First-principles data

Task: estimate the r2SCAN result for Ti2FePt in P4/mmm.
Answer: mean Ti Bader volume 9.9 Å^3, mean Fe Bader volume 16.6 Å^3 and mean Pt Bader volume 22.0 Å^3